First-principles data

| crystal | symmetry | system | theory | result |
|---|---|---|---|---|
| Pt5Au3 | I4/mmm | silver substitutional on gold (next to 4 Au and 8 Pt), 1 in 12 | DFT (r2SCAN) | substitution energy -0.28 eV |
| (11-20)-oriented SnSeTe surface | P3m1 | 10.3 Å film | DFT (PBEsol) | computed band gap 0.00 eV |
| zinc-blende AlAs | F-43m | neutral Al vacancy, 54-atom cell | PBE0 | computed gap between filled and empty levels 1.528 eV; largest spin moment on one atom 0.303 μB |
| (100)-oriented Sr2MgWO6 surface | I4/m | 5.5 Å film | DFT (r2SCAN) | mean distance to the nearest neighbour 1.953 Å; distance between the film's outermost nuclei 5.136 Å; shortest distance between two atoms 1.793 Å |